DFT results

With DD-PBE0 on HSE06 geometries, we obtain for a Li substitutional on Al in 2H-aluminium nitride (charge 0, spin 1, about Cs symmetry, nucleus: Al with 4 N at 1.87 to 1.91 Å, 1.89 Å from the atom with the most spin, mean of 2 alike) (remark: the isotropic part lacks core polarization) an a_iso(²⁷Al) of -13.0 MHz and an axial part b of the aluminum-27 hyperfine interaction (A∥ = A_iso + 2b) of 0.53 MHz. Calculations on an Ir substitutional on Al in corundum (aluminium oxide) (charge +2, spin 1, about C1 symmetry, nucleus: Al with 6 O at 1.81 to 2.04 Å, 2.89 Å from the atom with the most spin) with PBEsol on HSE06 geometries (remark: the isotropic part lacks core polarization) yield an a_iso(²⁷Al) of 9.01 MHz and an axial part b of the aluminum-27 hyperfine interaction (A∥ = A_iso + 2b) of 1.21 MHz.